First-principles data

| Formula | Space group | System | Theory | Remark | Result |
|---|---|---|---|---|---|
| InKO$_{2}$ | Pbca, #61 | - | r²SCAN | - | volume 17.6 Å³/atom |
| TiAu$_{2}$K$_{2}$Te$_{4}$ | I222, #23 | - | HSE | - | computed least direct gap 1.39 eV |
| PtZrGe | F$\bar{4}$3m, #216 | (110) face | r²SCAN | - | surface energy 2.08 J/m2 |
| MnTiV4O14 | P-1 | - | r²SCAN+U | - | bulk modulus 31 GPa |
| TiFeIrGa | F-43m | (311) surface | r²SCAN+rVV10 | may be polar | surface energy 2.64 J/m2 |
| PtAu2 | Cmcm | - | r²SCAN+rVV10 | - | computed band gap 0.00 eV |
| ScSb$_{5}$O$_{14}$ | P$\bar{1}$, #2 | (100) face, on: cation | r²SCAN | - | adsorption energy of NH3 on a metal or metalloid ion -1.59 eV |
| cubic antiperovskite Ca$_{3}$SbN | - | temperature: 300 | Boltzmann equation in PET-MAD, on a structure that the potential relaxed and DFT didn't | - | mean lattice thermal conductivity at 300 K by the Boltzmann equation in a learned potential 6.56 W/(m K); lattice thermal conductivity in its best direction at 300 K by the Boltzmann equation in a learned potential 6.56 W/(m K); lattice thermal conductivity in its worst direction at 300 K by the Boltzmann equation in a learned potential 6.56 W/(m K); ratio of the best direction's lattice thermal conductivity to the worst's at 300 K by the Boltzmann equation in a learned potential 1.00; mean lattice thermal conductivity with one isotope of each element at 300 K by the Boltzmann equation in a learned potential 6.67 W/(m K); mean width of the phonons, as a share of their frequency, at 300 K by the Boltzmann equation in a learned potential 1.58 % |
| CoFe$_{2}$Si$_{3}$ | Cmmm, #65 | (131) face | r²SCAN | - | work function 4.83 eV |
| KMoO3 | Pm-3m | - | r²SCAN | the magnetic order is undecided | net magnetic moment 0.03 μB/atom |
| C$_{16}$H$_{17}$O$_{2}$N | P2$_{1}$, #4 | - | r²SCAN+D4 | - | net magnetic moment 0.00 μB/atom |
| CuUVO6 | P21/c | - | DD-r²SCANH with spin-orbit coupling | - | excess of the least direct gap over the band gap by DD-r2SCANH 0.00 eV |